{"compound": "N at the coincidence interface of Mo(110) with two sheets of graphene", "system": "most stable site, one solute atom per 1.12 nm², matched at 16:22 surface cells, rotated by 6.2°, graphene strained by -0.1% and -2.6%", "method": "r²SCAN+rVV10", "remark": "an idealized interface, with no sites tried inside the graphene", "nearest Mo neighbour distance from the N solute [angstrom]": 1.95, "net Bader charge of the N solute [e]": -1.45, "magnetic moment of the N solute (Hirshfeld) [μB]": 0.00, "Voronoi volume of the N solute [Å3]": 10.6}